DFT results

1. Ba2Y3Si2O8F5 (Pba2): r2SCAN formation enthalpy -3.8 eV/atom
2. GeSi2O6 (C2/c): r2SCAN specific heat at constant volume at 298 K 0.623 J g⁻¹ K⁻¹
3. tetragonal silicon disulfide (I4̄2d): r2SCAN (remark: signs depend on the cell's orientation) ionic contribution to the Pockels coefficient r41 -0.55 pm/V, ionic contribution to the Pockels coefficient r63 -0.44 pm/V
4. Ag₂HgSiSeS₃ (Cm): r2SCAN RI for light linearly polarised in the direction θ = 3° (from z), φ = 180° (from x) 2.611, refractive index for polarisation parallel to the b-axis 2.684, RI for light linearly polarised in the direction θ = 87° (from z), φ = 0° (from x) 2.785
5. GaAlSeS (P3m1): r2SCAN and r2SCAN+rVV10 electronic dielectric constant 5.89, ε_ion 2.06, optical index n 2.43, birefringence 0.334, sub-bandgap reflectance 0.173, αe 13.7 Å³ per formula unit
6. Sr4SbPO (I4mm), electrons: r2SCAN + spin-orbit coupling Seebeck coefficient at 600 K and a carrier concentration of 1e+18 cm⁻³ -450 μV K⁻¹, Seebeck coefficient at 600 K and a carrier concentration of 1e+19 cm⁻³ -257 μV K⁻¹, Seebeck coefficient at 600 K and a carrier concentration of 1e+20 cm⁻³ -100 μV K⁻¹
7. Mn₂(SO₄)(OH)₂ (C2/c): r2SCAN+U √⟨u²⟩ per Cartesian component for Mn at 298 K 0.097 Å, √⟨u²⟩ per Cartesian component for H at 298 K 0.161 Å, √⟨u²⟩ per Cartesian component for S at 298 K 0.086 Å, √⟨u²⟩ per Cartesian component for O at 298 K 0.108 Å
8. Ca3Te2Se (Immm), at 300 K: r2SCAN+rVV10 phonon frequency below which 50% of the heat is carried for a grain size of 100 nm 68 cm-1, phonon frequency below which 90% of the heat is carried for a grain size of 100 nm 108 cm-1